r2SCAN+rVV10 predicts that Ca₃SbP in Pnma has a rms displacement at 298 K (Ca, a) of 0.122 Å, a rms displacement at 298 K (Ca, b) of 0.134 Å, a rms displacement at 298 K (Ca, c) of 0.131 Å, a rms displacement at 298 K (Sb, a) of 0.111 Å, a rms displacement at 298 K (Sb, b) of 0.132 Å and a rms displacement at 298 K (Sb, c) of 0.124 Å.